Q: What does r2SCAN on HSE06 geometries give for the zirconium-titanium pair (Zr$_{Hf}$–Ti$_{Hf}$) in monoclinic hafnium(IV) oxide in P2$_{1}$/c (charge -1, spin 1/2, about C1 symmetry, nucleus: Hf with 7 O at 2.07 to 2.26 Å, 3.41 Å from the atom with the most spin)?
A: The spin density integrated over the atom's Voronoi cell is 0.004 electrons.